Simulation summary

## CuBS2 (space group R3m)
r2SCAN results
magnetic moment per atom: 0.00 Bohr magnetons per atom

## Ni2GaAlS5 (space group Cm)
r2SCAN+rVV10 results
magnetic moment per atom: 0.00 Bohr magnetons per atom

## PdN2O2F4 (space group Cmce)
r2SCAN results
magnetic moment per atom: 0.00 Bohr magnetons per atom

## niobium chromium carbide Nb2CrC3 (space group I4/mmm)
r2SCAN results
magnetic moment per atom: 0.39 Bohr magnetons per atom

## Mn2SBr2 (space group Cmcm)
r2SCAN+rVV10 results
magnetic moment per atom: 0.00 Bohr magnetons per atom

## NiFeSe4 (space group P2/m)
r2SCAN results
magnetic moment per atom: 0.00 Bohr magnetons per atom

## Ti2P4TeSe11 (space group P1)
r2SCANh results
magnetic moment per atom: 0.00 Bohr magnetons per atom

## Co2SiB (space group P21)
r2SCAN results
magnetic moment per atom: 0.26 Bohr magnetons per atom